First-principles data

Q: What does DFT-PBE give for trigonal tungsten semicarbide in P-31m, No. 162?
A: The mean density of states in a window of roughly ±0.4 eV centred on EF is 0.560 states/eV per atom.

Q: What does DFT-PBE give for hexagonal CrTiB in P-62m, No. 189?
A: The mean density of states in a window of roughly ±0.4 eV centred on EF is 0.791 states/eV per atom, the spin polarization near the Fermi level is 21.51 % and the highest spin magnetic moment among all atomic sites is 0.856 μ_B.

Task: estimate the DFT (LDA) result for orthorhombic ordered Zr0.5Ti0.5Si in Pmn21, No. 31.
Answer: mean density of states in a window of roughly ±0.4 eV centred on EF 0.378 states/eV per atom

Task: estimate the DFT-PBEsol result for an Ag substitutional on Mg in rhombohedral Al7Mg in R-3m, No. 166 (1 in 4).
Answer: mean density of states in a window of roughly ±0.4 eV centred on EF 0.396 states/eV per atom